At the LDA level, AgAlGe (#216) (remark: without LO-TO splitting) shows a top optical phonon of 229 cm⁻¹.
At the CHGNet 0.3.0 (machine-learned potential) level, Cs2NaRhF6 (Fm-3m) (+4.5% biaxial strain in the (001) plane) shows a volume of 18.4 Å³ per atom.